First-principles data

GGA-PBEsol gives W incorporated on the Cr sublattice in tetragonal CaCrNiAs$_2$ (No. 119) (1/5 substitution) a substitution energy of 0.9 eV.

r²SCAN predicts that Zn incorporated on the In sublattice in monoclinic LiInSi$_2$O$_6$ (No. 15) (1/4 substitution) has a substitution energy of 2.9 eV.

TM gives Co incorporated on the Ni sublattice in cubic NiZnAs (No. 216) (1/8 substitution) (remark: doubtful: the cell isn't fully relaxed) a substitution energy of 0.5 eV.

rMS-RPBEl gives I incorporated on the Se sublattice (6-fold site) in rhombohedral Sb$_2$Se$_2$Te (No. 160) (1/14 substitution) (remark: doubtful: it includes the strain energy of another functional's geometry) a substitution energy of 1.0 eV.

DFT-LDA predicts that In incorporated on the Ag sublattice in tetragonal Pd$_2$AgSe$_4$ (No. 141) (1/4 substitution) (remark: doubtful: it includes the strain energy of another functional's geometry) has a substitution energy of -0.5 eV.

HSE gives Ag incorporated on the Mg sublattice in hexagonal magnesium diboride (1/24 substitution) (remark: doubtful: it includes the strain energy of another functional's geometry) a substitution energy of 2.1 eV.

GGA-PBEsol predicts that Sb substituting for As (site 3 of 4) in In2Al5P3As4 (R3m) (1 in 12) (remark: doubtful: it relaxed to a cell whose proportions differ from the given one's by over 8%) has a substitution energy of 0.7 eV.

optPBE-vdW predicts that P substituting for S (next to 2 Hg and 4 Mg) in Mg3HgS4 (Cmmm) (1 in 16) (remark: doubtful: it includes the strain energy of another functional's geometry) has a substitution energy of 2.4 eV.

r2SCAN+SOC predicts that As incorporated on the P sublattice (site 2 of 2) in monoclinic Ga$_3$Al$_2$P$_3$Sb$_2$ (No. 8) (1/9 substitution) (remark: doubtful: it includes the strain energy of another functional's geometry) has a substitution energy of 0.1 eV.

rev-vdW-DF2 gives P incorporated on the Te sublattice (next to 3 Bi and 3 Ge) in hexagonal Ge$_2$Bi$_2$Te$_5$ (No. 164) (1/20 substitution) (remark: doubtful) a substitution energy of 0.9 eV.

HSE predicts that Sb incorporated on the Te sublattice (site 1 of 2) in monoclinic MgCu$_2$SiSTe$_3$ (No. 8) (1/12 substitution) (remark: doubtful: it includes the strain energy of another functional's geometry) has a substitution energy of 1.7 eV.

r²SCAN gives a Na_Ca center in Ca₃TlN (Pm3̄m) (1 in 24) a substitution energy of 1.4 eV.

GGA-PBEsol gives Cl incorporated on the F sublattice in trigonal Rb$_2$NbF$_6$ (No. 164) (1/18 substitution) a substitution energy of 2.1 eV.

HSE predicts that Ir incorporated on the Co sublattice in cubic La$_3$CoSn (No. 221) (1/8 substitution) (remark: doubtful) has a substitution energy of -1.7 eV.

GGA-PBEsol predicts that Hg substituting for In in SrScPt2In (I-4m2) (1 in 5) has a substitution energy of 0.5 eV.

HSE gives Sn incorporated on the Ga sublattice (next to 3 As and 1 Se) in orthorhombic Ga$_5$As$_3$Se$_3$ (No. 25) (1/30 substitution) (remark: doubtful) a substitution energy of 1.9 eV.

HSE gives Mo incorporated on the Ta sublattice (site 1 of 2) in tetragonal TiTa$_2$NbC$_4$ (No. 99) (1/8 substitution) (remark: doubtful) a substitution energy of 1.7 eV.

r²SCAN predicts that Cu incorporated on the Pd sublattice in tetragonal Pd$_2$AuAl (No. 123) (1/16 substitution) has a substitution energy of 1.0 eV.

PET-OMat-S (machine-learned potential) gives In substituting for Pb in PbTi3O7 (P21/m) (1 in 4) a substitution energy of 0.3 eV.

PET-OMat-S (machine-learned potential) predicts that Hf incorporated on the Y sublattice in trigonal MgYRh (No. 157) (1/9 substitution) has a substitution energy of 0.5 eV.

HSE gives Sn substituting for In (site 5 of 5) in In7GaTe8 (C2) (1 in 14) a substitution energy of 1.1 eV.

HSE06+D3(BJ) predicts that Li incorporated on the Sb sublattice (site 2 of 3) in trigonal SbTe (No. 164) (1/24 substitution) (remark: doubtful: it includes the strain energy of another functional's geometry) has a substitution energy of -1.7 eV.

r²SCAN predicts that Ti incorporated on the Sc sublattice in CrB-type scandium monosilicide (No. 63) (1/14 substitution) has a substitution energy of 0.5 eV.

GGA-PBEsol gives Tl incorporated on the Ga sublattice in orthorhombic ZrAuGaSn (No. 47) (1/8 substitution) a substitution energy of 0.9 eV.

GGA-PBEsol gives Ga incorporated on the Ni sublattice in tetragonal ZrNi$_2$Si$_2$ (No. 139) (1/10 substitution) a substitution energy of 1.3 eV.

PET-OMat-S+D3(BJ) (machine-learned potential) gives Sr incorporated on the Ti sublattice in LiNbO3-type magnesium titanium trioxide (No. 161) (1/8 substitution) a substitution energy of 6.6 eV.

GGA-PBEsol predicts that Pb incorporated on the Sb sublattice in hexagonal Ca$_6$NiSb$_2$ (No. 189) (1/12 substitution) has a substitution energy of 1.2 eV.

HSE gives Mn incorporated on the Ru sublattice in monoclinic OsRuP$_4$ (No. 10) (1/8 substitution) a substitution energy of 2.3 eV.

r²SCAN gives Pd incorporated on the Pt sublattice (site 1 of 3) in monoclinic BaPt$_2$P$_3$ (No. 14) (1/8 substitution) a substitution energy of 0.6 eV.

GGA-PBEsol gives Re incorporated on the Co sublattice in CsCl-type cobalt monosilicide (1/16 substitution) a substitution energy of 0.6 eV.

r²SCAN predicts that O incorporated on the N sublattice (next to 2 Hf and 4 Zr) in triclinic Hf$_2$Zr$_2$N$_3$ (No. 2) (1/12 substitution) has a substitution energy of -1.3 eV.

HSE predicts that Sb substituting for As (site 4 of 4) in InGa6As7 (Imm2) (1 in 14) (remark: doubtful: it includes the strain energy of another functional's geometry) has a substitution energy of 0.6 eV.